DFT results

| Compound | Symmetry | Case | Theory | Average DOS within approximately ±0.4 eV of the Fermi level [states/eV per atom] |
|---|---|---|---|---|
| Nb3S4 | P63/m | La substituting for Nb, 1 in 12 | HSE06 | 0.198 |